{"formula": "reactant complex of the gas-phase abstraction Nb((CH3)3CN)(N(CH3)2)3 + H → Nb(CH3C(CH2)(CH3)N)(N(CH3)2)3 + H2", "case": "doublet", "xc": "ωB97M-V//ωB97X-D3(BJ)", "remark": "not checked against measurements", "enthalpy at 298 K relative to the separated reactants [kJ/mol]": -36.6}
{"formula": "O-deficient t-Hf0.5Zr0.5O2 (P42/nmc) with 1.56% of O sites vacant and uncompensated", "case": "clamped to the polar phase's (001) plane at -2% biaxial strain, in its own lowest orientation, one quasi-random Hf16Zr16O63 cell", "xc": "r²SCAN", "remark": "not checked against measurements", "calculated band gap (counting any defect levels) [eV]": 1.6}
{"formula": "alpha-aluminium fluoride", "sg": "#167", "case": "Cl_i center", "xc": "HSE06", "remark": "a lower state may be missing; the host's gap may be too narrow; this method missed its lab check", "transition level above valence band (+1/0) [eV]": 3.32, "transition level below conduction band (+1/0) [eV]": 7.21}
{"formula": "the gas-phase dissociative electron attachment e⁻ + HfCl4(NCMe) → HfCl3(NCMe)⁻ + Cl", "case": "NCMe: acetonitrile", "xc": "r2SCAN-D4//ωB97X-D3(BJ)", "remark": "not checked against measurements", "thermochemical threshold energy at 0 K [eV]": 2.96}